Simulation summary

Within r2SCAN, Y₄BiN₃ (P6₃/mmc) is found to have an interband part of Im ε(ω) at a photon energy of 0.5 eV of 34, an interband part of Im ε(ω) at a photon energy of 0.75 eV of 31, an interband part of Im ε(ω) at a photon energy of 1 eV of 21, an interband part of Im ε(ω) at a photon energy of 1.25 eV of 16, an interband part of Im ε(ω) at a photon energy of 1.5 eV of 13 and an interband part of Im ε(ω) at a photon energy of 2 eV of 4.0.
Within r2SCAN, Sr₃Ni₂As₄ (C2/m) is found to have an interband part of Im ε(ω) at a photon energy of 0.5 eV of 12, an interband part of Im ε(ω) at a photon energy of 0.75 eV of 8.7, an interband part of Im ε(ω) at a photon energy of 1 eV of 10, an interband part of Im ε(ω) at a photon energy of 1.25 eV of 15, an interband part of Im ε(ω) at a photon energy of 1.5 eV of 20 and an interband part of Im ε(ω) at a photon energy of 2 eV of 16.
Within r2SCAN, LaMg₇ (P-6m2) is found to have an interband part of Im ε(ω) at a photon energy of 0.5 eV of 146, an interband part of Im ε(ω) at a photon energy of 0.75 eV of 70, an interband part of Im ε(ω) at a photon energy of 1 eV of 49, an interband part of Im ε(ω) at a photon energy of 1.25 eV of 39, an interband part of Im ε(ω) at a photon energy of 1.5 eV of 33 and an interband part of Im ε(ω) at a photon energy of 2 eV of 16.
Within r2SCAN, TaNb₂W (Fm-3m) is found to have an interband part of Im ε(ω) at a photon energy of 0.5 eV of 36, an interband part of Im ε(ω) at a photon energy of 0.75 eV of 14, an interband part of Im ε(ω) at a photon energy of 1 eV of 7.6, an interband part of Im ε(ω) at a photon energy of 1.25 eV of 8.5, an interband part of Im ε(ω) at a photon energy of 1.5 eV of 12 and an interband part of Im ε(ω) at a photon energy of 2 eV of 20.
Within r2SCAN, PdTi₂S₄ (Fd-3m) is found to have an interband part of Im ε(ω) at a photon energy of 3 eV of 5.5 and an interband part of Im ε(ω) at a photon energy of 5 eV of 5.3.
Within r2SCAN, YIrZn₂ (Pnma) is found to have an interband part of Im ε(ω) at a photon energy of 3 eV of 14 and an interband part of Im ε(ω) at a photon energy of 5 eV of 8.2.
Within r2SCAN, TaRu₂Rh (P4/mmm) is found to have an interband part of Im ε(ω) at a photon energy of 3 eV of 32 and an interband part of Im ε(ω) at a photon energy of 5 eV of 13.
Ca₂Au₃In (Imm2) was studied in r2SCAN, where its interband part of Im ε(ω) at a photon energy of 0.5 eV equals 68, its interband part of Im ε(ω) at a photon energy of 0.75 eV equals 62, its interband part of Im ε(ω) at a photon energy of 1 eV equals 26, its interband part of Im ε(ω) at a photon energy of 1.25 eV equals 16, its interband part of Im ε(ω) at a photon energy of 1.5 eV equals 10 and its interband part of Im ε(ω) at a photon energy of 2 eV equals 8.2.